Simulation summary

Compound	Space group	Functional	Absolute RPA energy difference from the half-Heusler form [meV per atom]
NaCdAs	Pnma	derived from the RPA on a second structure type (on r²SCAN's orbitals)	45